Calculated properties

ordered Ba0.5Sr0.5HfO3 [No. 225]; PBE; density 7.782 g/cm³; mean distance to the nearest neighbour 2.256 Å
Hf3Ge3N8 [No. 5]; r2SCAN; density 8.265 g/cm³; mean distance to the nearest neighbour 1.886 Å; lattice constant a 9.564 Å; lattice constant b 7.528 Å; lattice constant c 6.695 Å; β of the conventional cell 133.8 °
MgSiP2 [No. 156]; r2SCAN; density 2.233 g/cm³; mean distance to the nearest neighbour 2.269 Å; lattice constant a 3.857 Å; lattice constant c 6.597 Å; mean distance from the P site to its 4 nearest neighbours 2.402 Å [experimental value: MgSiP2 (chalcopyrite, I-42d): density 2.29 g/cm³ (from lattice constants)]
Sc2PbSnO6 [No. 31]; PBE; density 6.574 g/cm³; mean distance to the nearest neighbour 2.135 Å; lattice constant a 8.016 Å; lattice constant b 5.830 Å; lattice constant c 5.532 Å; mean distance from the Sn site to its 6 nearest neighbours 2.157 Å
HfSSe [No. 160]; PBE+D3(BJ); density 7.032 g/cm³; mean distance to the nearest neighbour 2.598 Å; lattice constant a 3.564 Å; lattice constant c 18.64 Å; mean distance from the Hf site to its 6 nearest neighbours 2.621 Å
NbP [No. 187]; PBEsol; density 6.609 g/cm³; mean distance to the nearest neighbour 2.523 Å; lattice constant a 3.290 Å; lattice constant c 3.320 Å; shortest distance from Nb to another atom 2.523 Å [experimental value: NbP (tetragonal, I41md): density 6.5 g/cm³ (298 K)]
NdAuAl [P63/mmc]; PBEsol; density 9.406 g/cm³; mean distance to the nearest neighbour 2.832 Å; lattice constant a 4.591 Å; lattice constant c 7.121 Å; mean distance from the Al site to its 3 nearest neighbours 2.651 Å
MgSn5O6 [No. 8]; PBE; density 5.270 g/cm³; mean distance to the nearest neighbour 2.140 Å; lattice constant a 11.38 Å; lattice constant b 5.481 Å; lattice constant c 7.425 Å; β of the conventional cell 103.8 °
Nb4Sb2O [P-6m2]; PBEsol; density 8.197 g/cm³; mean distance to the nearest neighbour 2.386 Å; lattice constant a 3.486 Å; lattice constant c 12.15 Å; mean distance from the Sb site to its 6 nearest neighbours 2.823 Å
TiWAl2Co2 [No. 115]; PBE; density 8.308 g/cm³; mean distance to the nearest neighbour 2.490 Å; lattice constant a 4.879 Å; lattice constant c 6.777 Å
In4ScYAs5N [No. 156]; PBEsol; density 5.123 g/cm³; mean distance to the nearest neighbour 2.521 Å; lattice constant a 4.237 Å; lattice constant c 20.47 Å; mean distance from the Y site to its first shell of neighbours 2.161 Å
3R-NbSe2; PBE+D3(BJ); density 6.618 g/cm³; mean distance to the nearest neighbour 2.593 Å; lattice constant a 3.422 Å; lattice constant c 18.62 Å; mean distance from the Se site to its 3 nearest neighbours 2.595 Å [experimental value: a = 3.45 Å (3R); NbSe2 (hexagonal, P63/mmc): density 6.3 g/cm³ (298 K)]
Mg3ScAg4 [No. 229]; PBE; density 5.962 g/cm³; mean distance to the nearest neighbour 2.918 Å; lattice constant a 6.739 Å; mean distance from the Mg site to its 8 nearest neighbours 2.918 Å
ordered Ge0.5Sn2.5N4 [No. 6]; PBEsol; density 5.911 g/cm³; mean distance to the nearest neighbour 1.978 Å; lattice constant a 8.563 Å; lattice constant b 3.370 Å; lattice constant c 8.679 Å; β of the conventional cell 119.2 °
CdTl2SnSb4 [No. 8]; PBEsol; density 6.587 g/cm³; mean distance to the nearest neighbour 2.820 Å; lattice constant a 15.38 Å; lattice constant b 4.659 Å; lattice constant c 8.052 Å; β of the conventional cell 99.84 °
ordered In0.6Al0.4P0.4Sb0.6 [No. 44]; PBE; density 4.655 g/cm³; mean distance to the nearest neighbour 2.632 Å; lattice constant a 4.371 Å; lattice constant b 4.371 Å; lattice constant c 30.83 Å; mean distance from the P site to its 4 nearest neighbours 2.549 Å
La4CuInO8 [No. 12]; PBEsol; density 6.957 g/cm³; mean distance to the nearest neighbour 2.169 Å; lattice constant a 12.41 Å; lattice constant b 5.560 Å; lattice constant c 5.963 Å; β of the conventional cell 91.35 °
PbCaNb2O6 [No. 123]; PBEsol; density 6.825 g/cm³; mean distance to the nearest neighbour 2.156 Å; lattice constant a 4.002 Å; lattice constant c 8.038 Å; mean distance from the Pb site to its 12 nearest neighbours 2.881 Å
Ca2PbHfO6 [I4/m]; PBEsol; density 6.999 g/cm³; mean distance to the nearest neighbour 2.137 Å; lattice constant a 5.682 Å; lattice constant c 8.258 Å; mean distance from the Hf site to its 6 nearest neighbours 2.047 Å
NbWSe4 [No. 187]; PBE+D3(BJ); density 8.004 g/cm³; mean distance to the nearest neighbour 2.564 Å; lattice constant a 3.349 Å; lattice constant c 12.66 Å; mean distance from the Se site to its 3 nearest neighbours 2.564 Å
TiAg [No. 129]; PBEsol; density 7.890 g/cm³; mean distance to the nearest neighbour 2.750 Å; lattice constant a 3.227 Å; lattice constant c 6.294 Å; mean distance from the Ag site to its 9 nearest neighbours 2.815 Å [experimental value: a = 4.11 Å (tP4)]
HfSnO4 [R-3m]; PBEsol; density 9.273 g/cm³; mean distance to the nearest neighbour 2.171 Å; lattice constant a 3.518 Å; lattice constant c 18.11 Å; mean distance from the Sn site to its 8 nearest neighbours 2.198 Å
GeTiO4 [No. 164], P-3m1 order with 25% unlike pairs; PBEsol; density 2.271 g/cm³; mean distance to the nearest neighbour 1.758 Å
Co [Fm-3m], +0.5% biaxial strain in the (110) plane; PBE; density 8.959 g/cm³; mean distance to the nearest neighbour 2.477 Å; shortest distance from Co to its first shell of neighbours 2.477 Å; longest distance from Co to its first shell of neighbours 2.497 Å; strain normal to the (110) plane -0.322 % [experimental value: unstrained Co (α, fcc, Fm-3m): density 8.7 g/cm³ (high-temperature phase)]
Ga2PN [No. 160]; PBE; density 4.729 g/cm³; mean distance to the nearest neighbour 2.091 Å; lattice constant a 3.562 Å; lattice constant c 17.68 Å; mean distance from the N site to its 4 nearest neighbours 2.093 Å
beta-HGaO2 [No. 31]; PBEsol; density 5.444 g/cm³; mean distance to the nearest neighbour 1.380 Å; lattice constant a 2.970 Å; lattice constant b 4.304 Å; lattice constant c 4.903 Å; mean distance from the Ga site to its 6 nearest neighbours 2.004 Å [experimental value: HGaO2 (orthorhombic, Pnma): density 5.23 g/cm³ (298 K)]
KFeF3 [No. 123]; r2SCAN; density 3.688 g/cm³; mean distance to the nearest neighbour 2.211 Å; lattice constant a 4.074 Å; mean distance from the Fe site to its 6 nearest neighbours 2.045 Å
CdPbTe2 [No. 156]; PBE; density 5.727 g/cm³; mean distance to the nearest neighbour 2.977 Å; lattice constant a 4.721 Å; lattice constant c 34.54 Å; mean distance from the Pb site to its 4 nearest neighbours 3.162 Å
CdHgSSe [P3m1]; PBE; density 6.194 g/cm³; mean distance to the nearest neighbour 2.626 Å; lattice constant a 4.314 Å; lattice constant c 14.11 Å; mean distance from the Hg site to its 4 nearest neighbours 2.639 Å
Ca2LaNbO6 [Fm-3m]; PBEsol; density 4.393 g/cm³; mean distance to the nearest neighbour 2.208 Å; lattice constant a 8.513 Å; mean distance from the Ca site to its 12 nearest neighbours 3.014 Å
LuNbO4 [No. 115]; PBEsol; density 8.467 g/cm³; mean distance to the nearest neighbour 2.059 Å; lattice constant a 3.526 Å; lattice constant c 5.236 Å; mean distance from the Lu site to its 4 nearest neighbours 2.116 Å
ScBa2TaO6 [Pmm2]; PBEsol; density 7.167 g/cm³; mean distance to the nearest neighbour 2.155 Å; lattice constant a 4.084 Å; lattice constant b 8.274 Å; lattice constant c 4.090 Å; mean distance from the Ba site to its 6 nearest neighbours 2.816 Å